DFT results

DD-r2SCAN run on low quartz (silica), Au_i, net spin 1 μB at charge 0 and 0 μB at charge -1, in a metastable form at charge 0 (remark: one charge is never the lowest (negative U); such values missed their lab check) finished: PL band width W(0 K) for electron capture by the 0 state = 0.58 eV, PL FWHM (0 K, hole capture, initial charge -1) = 0.56 eV
r2SCAN meta-GGA run on monoclinic hafnium oxide in P21/c, No. 14, As_O, on the O site with 3 Hf neighbours at a mean 2.08 Å, net spin 1 μB at charge +2 and 0 μB at charge +1, in a metastable form at charge +1 (remark: it has rearranged away from the named sites; one charge is never the lowest (negative U); such values missed their lab check) finished: PL band width W(0 K) for electron capture by the +2 state = 0.49 eV
DD-r2SCAN run on β-silicon nitride in P63/m, No. 176, Pt_i, net spin 0 μB at charge 0 and 1 μB at charge -1 (remark: one charge is never the lowest (negative U); such values missed their lab check) finished: PL band width W(0 K) for electron capture by the 0 state = 0.63 eV, PL FWHM (0 K, hole capture, initial charge -1) = 0.61 eV
HSE06 hybrid DFT run on α-gallium nitride, Mo_i, net spin 0 μB at charge +4 and 1 μB at charge +3, in a metastable form at charge +3 (remark: such values missed their lab check) finished: PL band width W(0 K) for electron capture by the +4 state = 0.45 eV
DD-r2SCAN run on 4H-silicon carbide in P63mc, No. 186, Ir_Si, on the hexagonal site of Si, net spin 0 μB at charge +1 and 1 μB at charge 0 (remark: such values missed their lab check) finished: PL band width W(0 K) for electron capture by the +1 state = 0.38 eV, PL FWHM (0 K, hole capture, initial charge 0) = 0.38 eV
HSE06 hybrid DFT run on c-silicon, (Ge_Si + H_i) complex, net spin 1 μB at charge 0 and 0 μB at charge -1, in a metastable form at charge 0 (remark: one charge is never the lowest (negative U); such values missed their lab check) finished: PL band width W(0 K) for electron capture by the 0 state = 0.13 eV, PL FWHM (0 K, hole capture, initial charge -1) = 0.10 eV
HISS run on corundum (alumina), Ru_i, net spin 1 μB at charge +3 and 0 μB at charge +2, in a metastable form at charge +3 (remark: such values missed their lab check) finished: PL band width W(0 K) for electron capture by the +3 state = 0.77 eV, PL FWHM (0 K, hole capture, initial charge +2) = 0.76 eV
HISS run on β-gallium oxide, Cr_Ga, on the Ga site with 4 O neighbours at a mean 1.84 Å, net spin 1 μB at charge +2 and 2 μB at charge +1, in a metastable form at charge +1 (remark: such values missed their lab check) finished: PL band width W(0 K) for electron capture by the +2 state = 0.65 eV